Calculations on CoIr3 [P63/mmc] with r²SCAN yield a site moments (Co) of 2.16 μB and a site moments (Ir) of 0.47 μB.
With r2SCAN shifted to the HSE06 gap, we obtain for monoclinic NbLuO4 [No. 12] a refractive index at long wavelengths of 1.97, an electronic permittivity of 3.89, a refractive index at 589 nm of 2.01, a birefringence at long wavelengths of 0.058, a birefringence at 589 nm of 0.062 and a Abbe number of 34.
With r²SCAN, we obtain for orthorhombic Ga4MnY [No. 51] a resistivity times mean free path along worst axis of 35.4 ×10⁻¹⁶ Ω m².
Calculations on tetragonal Ga2MgY2 [No. 127] with r²SCAN yield a field gradient Vzz (Y) of -5.77 ×10²¹ V/m², a field gradient's asymmetry (Y) of 0.77, a field gradient Vzz (Mg) of 0.52 ×10²¹ V/m², a field gradient's asymmetry (Mg) of 0.00, a quadrupole coupling size (Mg) of 2.51 MHz and a highest NQR line (Mg) of 0.753 MHz.
Calculations on tetragonal Al2AuAgLa [No. 119] with r²SCAN yield a states at the Fermi level per eV per atom of its element (La 5d) of 1.03, a states at the Fermi level per eV per atom of its element (La 4f) of 0.081, a states at the Fermi level per eV per atom of its element (Ag 4d) of 0.080, a states at the Fermi level per eV per atom of its element (Au 5d) of 0.12 and a states at the Fermi level per eV per atom of its element (Al 3p) of 0.51.
Calculations on orthorhombic RhNi4Y [No. 65] with r²SCAN yield a bulk modulus of 166 GPa.
With r2SCAN+rVV10, we obtain for AlTeBr [C2/m] a mean electron mass of 0.36 m_e.
With r2SCAN+U+rVV10, we obtain for rhombohedral CsCrN6H18Cl4O8 [No. 148] an elastic constant (C11) of 27.5 GPa, an elastic constant (C12) of 18.3 GPa, an elastic constant (C13) of 16.4 GPa, an elastic constant (C33) of 47.4 GPa, an elastic constant (C44) of 11.7 GPa and an elastic constant (C14) of 1.4 GPa.